{"formula": "tetragonal VCo4Ga3", "sg": "I4/mmm", "case": "double counting: fixed, kelvin: 600", "xc": "r²SCAN+DMFT at 600 K with a fixed double counting", "share of the density of states projected onto magnetic ions at the poorer gap edge in dynamical mean-field theory (0 if there is no gap or a wide band sets it) [%]": 0.00}
{"formula": "tetragonal LaMn2Si2", "sg": "I4/mmm", "case": "double counting: fixed, kelvin: 600", "xc": "r²SCAN+DMFT at 600 K with a fixed double counting", "share of the density of states projected onto magnetic ions at the poorer gap edge in dynamical mean-field theory (0 if there is no gap or a wide band sets it) [%]": 0.00}